Simulation summary

At the r²SCAN + transition-state theory with a kT/h prefactor level, missing O atom near the interface of amorphous Hf0.5Zr0.5O2 with amorphous SiO2 (1.9 Å into the amorphous Hf0.5Zr0.5O2 from interface 1, total charge +1, reaction: H in the O vacancy → the vacancy + H on a nearby anion) (remark: one path at one site in one model; the products have a lower arrangement; not checked against measurements) shows a log10 of the zero-point-corrected reverse rate per second (at 125 °C) of 10.8 and a log10 of the zero-point-corrected reverse rate per second (at 400 °C) of 11.9. At the HSE06 + transition-state theory with a kT/h prefactor level, an As dangling bond backed by two Ga and one As, near the Al2O3/As-terminated GaAs(001) interface (1.6 Å into the GaAs from interface 2, the lower As-terminated (001) face of GaAs against Al2O3, total charge 0, reaction: As-H + H2O → As-OH + H2) (remark: one path at one site in one model; a route with other bond changes is lower; an end point may not be fully relaxed; more than one step, with one saddle converged; a lower spin state wasn't relaxed; not checked against measurements) shows a log10 of the zero-point-corrected reverse rate per second (at 125 °C) of -13.4 and a log10 of the zero-point-corrected reverse rate per second (at 400 °C) of -2.4.